Simulation summary

Formula	Space group	Case	Theory	Remark	Result
rhombohedral Ba$_2$HN	R$\bar{3}$m	$\mathrm{N_{i}}$ defect, growth conditions most conducive to defect formation	r2SCAN with HSE06 band edges	further charges may be stable	ΔH$_f$ (E$_F$ = E$_{VBM}$ + E$_g$/2) 0.45 eV
orthorhombic NRhSc$_3$	Cmcm	-	r²SCAN	-	total magnetic moment per atom 0.00 Bohr magnetons per atom
CaYPt4	F-43m	-	r²SCAN	-	zz component of the Pt electric-field-gradient tensor in its principal axis system -23.8 ×10²¹ V/m²; electric field gradient asymmetry η at the platinum nucleus 0.00
GaAlF6	R-3	V on Ga's site	r2SCAN with HSE06 band edges	-	(2+/+) level relative to the valence band maximum 2.11 eV; (2+/+) level's depth below the conduction band minimum 6.82 eV; (+/0) level relative to the valence band maximum 4.04 eV; (+/0) level's depth below the conduction band minimum 4.89 eV; (0/-) level relative to the valence band maximum 7.36 eV; (0/-) level's depth below the conduction band minimum 1.57 eV
monoclinic FeNi$_5$	C2/m	-	r2SCAN + SOC	-	local orbital moment on Fe with [0.13 0 1] as the spin quantisation axis 0.054 Bohr magnetons; Fe orbital moment for magnetization along the b axis 0.050 Bohr magnetons
orthorhombic Co$_2$LaY	Amm2	-	r²SCAN	-	Curie-Weiss temperature θ$_{CW}$ 855 K
Cu3P	P-3m1	-	r²SCAN	-	lowest bulk plasmon energy 16.89 eV; spectral width of the indefinite-permittivity range 0.00 eV
monoclinic Au$_2$HfTe$_3$	C2/m	-	r2SCAN+rVV10	-	electric field gradient asymmetry η at the hafnium nucleus 0.53